At the DFT-HSE06 level, vacant N site near the boundary between Al2SiO5 and GaN(0001) (0.8-Å depth in GaN relative to interface 2, (000-1) (N-polar) GaN face adjoining Al2SiO5, bonded to 3 Ga plus 1 Si atoms) (remark: one site in one model; a metastable level; includes a wider rearrangement of the stack; this method missed its lab check) shows a Franck–Condon (vertical) charge transition level, +3 → +2, above the GaN valence band edge of 1.94 eV, a Franck-Condon shift in the final state of the +3 → +2 charge transition of 1.14 eV, a Franck–Condon (vertical) charge transition level, +2 → +3, above the GaN valence band edge of -0.23 eV, a Franck-Condon shift in the final state of the +2 → +3 charge transition of 1.03 eV and a mass-weighted displacement ΔQ between charge states +3 and +2 of 4.1 amu^½ Å.

According to DFT-HSE06, vacant O site near the boundary between HfO2 and GaN(0001) (a-HfO2/GaN(0001) Ga-face, interface 1, 0.8 Å into the a-HfO2, site bonded to 1 Ga and 2 Hf) (remark: one site in one model; one charge is only metastable; includes a wider rearrangement of the stack; not converged with the cell's size; this method missed its lab check; includes rebonding) has a Franck–Condon (vertical) charge transition level, -1 → 0, above the GaN valence band edge of 3.03 eV, a Franck-Condon shift in the final state of the -1 → 0 charge transition of 1.37 eV and a mass-weighted displacement ΔQ between charge states 0 and -1 of 27.0 amu^½ Å.

At the DFT-HSE06 level, an N vacancy near the interface of Si3N4 on GaN(1-100) (0.5 Å into the GaN from interface 2, at a site bonded to 3 Ga + 1 Si) (remark: one site in one model; this method missed its lab check; includes rebonding) shows a Franck–Condon (vertical) charge transition level, +1 → 0, above the GaN valence band edge of 3.42 eV, a Franck-Condon shift in the final state of the +1 → 0 charge transition of 1.01 eV, a Franck–Condon (vertical) charge transition level, 0 → +1, above the GaN valence band edge of 1.48 eV, a Franck-Condon shift in the final state of the 0 → +1 charge transition of 0.93 eV and a mass-weighted displacement ΔQ between charge states +1 and 0 of 4.7 amu^½ Å.

According to DFT-HSE06, gallium vacancy in the vicinity of the interface between a pseudomorphic Al0.5Ga0.5N layer and GaN(0001) (depth 1.6 Å in GaN, interface 2 = N-polar (000-1) GaN meeting Al0.5Ga0.5N, 4 N nearest neighbours) (remark: one site in one model; a metastable level; the defect moves or rebonds away from this site; a broken-symmetry spin state; this method missed its lab check; includes rebonding) has a Franck–Condon (vertical) charge transition level, +2 → +1, above the GaN valence band edge of 2.57 eV, a Franck-Condon shift in the final state of the +2 → +1 charge transition of 1.77 eV and a mass-weighted displacement ΔQ between charge states +2 and +1 of 11.0 amu^½ Å.